With PET-OMat-S (machine-learned potential), we obtain for NiAgSn₈ in #21 a shear modulus (Hill average) of 12.30 GPa, a Young's modulus (Hill average) of 33.81 GPa, a Poisson's ratio (Hill average) of 0.374, a longitudinal speed of sound in a polycrystal of 2.875 km/s, a transverse speed of sound in a polycrystal of 1.291 km/s and an elastic Debye temperature of 148.1 K.
Calculations on PbCdS₂ in #156 with DFT-PBEsol yield a volume of 29 Å³ per atom.
Experimentally, BaSnO3 (Pm-3m) has a smallest direct gap of 3.5 eV (single crystal, onset of direct absorption, approximate, ellipsometry). With DFT-HSE06, we obtain for barium tin oxide in #148 a theoretical smallest direct gap of 4.902 eV.
Calculations on NiPtSi4 in P21212 with DFT-HSE06 yield a volume of 15 Å³ per atom.